Within r²SCAN, chromium substituting for dysprosium (Cr<sub>Dy</sub>) in Dy<sub>2</sub>O<sub>3</sub> (Ia-3) (Wyckoff 8a site, 6-fold coordinated by O, mean neighbour distance 2.28 Å) is found to have a Bader charge of the Cr atom (defect charge +3) of 2.26 e, a Bader charge of the Cr atom (defect charge +2) of 2.19 e, a Bader charge of the Cr atom (defect charge +1) of 2.07 e, a Bader charge of the Cr atom (defect charge 0) of 1.85 e and a Bader charge of the Cr atom (defect charge -1) of 1.45 e.
Chromium substituting for gallium (Cr<sub>Ga</sub>) in luzonite Ga<sub>3</sub>AlAs<sub>4</sub> (ordered alloy) was studied in r²SCAN, where its Bader charge of the Cr atom (defect charge +1) equals 1.04 e, its Bader charge of the Cr atom (defect charge 0) equals 1.03 e, its Bader charge of the Cr atom (defect charge -1) equals 0.94 e and its Bader charge of the Cr atom (defect charge -2) equals 0.76 e.